Calculated properties

compound & symmetry & system & functional & remark & result \\
\hline
LaInSe2 & Pmn21, no. 31 & - & DFT-PBEsol & - & bulk modulus B_0 59 GPa \\
Co3Pt & Pm-3m, no. 221 & - & MGGAC & - & N(E) within ~0.4 eV of E_F 0.792 states/eV per atom; spin polarization near E_F -68.93 %; maximum atom-resolved spin moment 2.054 Bohr magnetons \\
CuAu-ordered copper aluminum diselenide & - & - & DFT (LDA) & - & lowest optical phonon frequency at Γ (imaginary shown as negative) 54.64 cm-1 \\
Sr2CaPbS4 & P2/m, no. 10 & - & rev-vdW-DF2 & - & computed minimum direct band gap 2.505 eV \\
BeZnBr4 & I222, no. 23 & - & TASK & doubtful & directionally averaged hole effective mass (harmonic mean) 3.784 m0 \\
Sr4SbBiO & I4mm & - & DFT-PBEsol & - & lowest optical phonon frequency at Γ (imaginary shown as negative) 57.46 cm-1 \\
NbTi3Sb2P2 & P3m1, no. 156 & - & PET-OMat-S (machine-learned potential) & - & lowest optical phonon frequency at Γ (imaginary shown as negative) 92.70 cm-1 \\
CuSnF6 & P-1 & -4.5% uniaxial strain along [010] & r²SCAN+rVV10 & - & maximum atom-resolved spin moment 0.815 Bohr magnetons; strain energy E_s 3.172 meV per atom; applied uniaxial stress (σ > 0 for tension) -1.910 GPa \\
KLiGeCl6 & F-43m, no. 216 & - & PET-OMat-S (machine-learned potential) & - & atomic volume 26 Å^3/atom \\
CdHgZn2Te4 & Cm & - & DFT (LDA) & doubtful: it includes the strain energy of another functional's geometry & formation energy from the elements -0.3 eV atom⁻¹ \\
ZnPbF6 & R-3 & +1% uniaxial strain along [1-100] & GW (G0W0@r²SCAN) & - & computed bandgap energy 5.1 eV \\
Rb4TeSe & P4/mmm & - & DFT (LDA) & - & lowest optical phonon frequency at Γ (imaginary shown as negative) 52.89 cm-1; mean clamped-ion dielectric constant 3.590; long-wavelength refractive index n_∞ averaged over polarisation directions 1.895; refractive index difference n_e − n_o 0.004 \\
Nb2RuZn & P4/mmm, no. 123 & - & PET-OMAD-S (machine-learned potential) & - & highest Γ-point phonon frequency of the simulation cell 224.1 cm-1 \\
CaZn2Bi2 & C2/m & - & DFT-r2SCAN & - & atomic volume 27 Å^3/atom \\
ScZr2Si & I-4m2, no. 119 & - & PET-OMAD-S (machine-learned potential) & - & formation energy from the elements -0.4 eV atom⁻¹ \\
Mg6TiO8 & Fm-3m, no. 225 & under uniaxial strain of -1.5% in the [001] direction & DFT-HSE06 & - & computed bandgap energy 5.5 eV \\
SrZn5 & P6/mmm & on the lattice of SrPt5 & PET-OMat-S (machine-learned potential) & - & lowest optical phonon frequency at Γ (imaginary shown as negative) 76.45 cm-1 \\
HfTiSi2O8 & I-4m2 & - & DFT-r2SCAN & - & orientation-averaged phonon thermal conductivity at room temperature 10.66 W m⁻¹ K⁻¹; 300 K lattice thermal conductivity (LTC) transverse to the c axis 11.02 W m⁻¹ K⁻¹; c-axis phonon thermal conductivity κ_ph at room temperature 9.937 W m⁻¹ K⁻¹; lattice thermal conductivity (κ_xx + κ_yy + κ_zz)/3 at room temperature with one isotope per element 10.72 W m⁻¹ K⁻¹ \\
Mg3Hf2ZrNi6 & Immm, no. 71 & - & DFT-PBEsol & - & v_L (polycrystal) 5.064 km s⁻¹; aggregate shear-wave velocity V_S 2.639 km s⁻¹; Θ_D (elastic) 360.1 K \\
InYCu4 & F-43m, no. 216 & - & r²SCAN-L & - & atomic volume 16 Å^3/atom \\
Cu2GeO3 & Imm2, no. 44 & - & PET-MAD-S 1.6 (machine-learned potential) & without LO-TO splitting & maximum zone-center phonon frequency (no LO-TO splitting) 720 cm-1 \\
Li2HgSiSe2Te2 & Fmm2, no. 42 & - & DFT-HSE06 & - & cell parameter a 8.362 Å; b lattice parameter 8.648 Å; lattice constant c 12.02 Å; mass per unit volume 5.009 g cm⁻³; mean NN distance 2.464 Å; minimum first-shell distance around Hg 2.784 Å \\
BaCO3 & Imm2 & - & DSH & - & computed bandgap energy 8.4 eV \\
BaSrAgGe & R3m, no. 160 & - & HISS & - & atomic volume 40 Å^3/atom \\
MgAg2PbS4 & P-42m, no. 111 & - & DFT (LDA) & - & N(E) within ~0.2 eV of E_F 0.210 states/eV per atom \\
δ-WN & P-6m2 & +0.75% shear strain between [0001] and [1-100] & SCAN & - & N(E) within ~0.2 eV of E_F 0.478 states/eV per atom; avg. Fermi velocity v_F 7.558 10⁵ m/s; strain energy E_s 0.276 meV per atom; shear stress 1.008 GPa \\
Zr2TiN & P63/mmc & - & PET-OMAD-S (machine-learned potential) & - & formation energy from the elements -1.0 eV atom⁻¹ \\
ScPtCo4 & F-43m, no. 216 & - & r²SCAN+rVV10 & - & formation energy from the elements -0.3 eV atom⁻¹ \\
MgHg2Zn3Se6 & P3m1, no. 156 & - & DFT-PBEsol & doubtful & c-axis phonon thermal conductivity κ_ph at room temperature 0.872 W m⁻¹ K⁻¹ \\
RbAg2YCl6 & R-3, no. 148 & - & DFT-PBEsol & - & c33 20.13 GPa; c44 4.27 GPa; ν_H 0.342; v_L (polycrystal) 2.564 km s⁻¹; aggregate shear-wave velocity V_S 1.255 km s⁻¹; Θ_D (elastic) 134.6 K \\
Sr2CuO4 & I4/mmm, no. 139 & external pressure of 16 GPa & DFT-PBEsol & - & lowest optical phonon frequency at Γ (imaginary shown as negative) 143.6 cm-1 \\
LuMn2Si2 & I4/mmm, no. 139 & - & PBEsol+SOC & - & computed bandgap energy 0.0 eV \\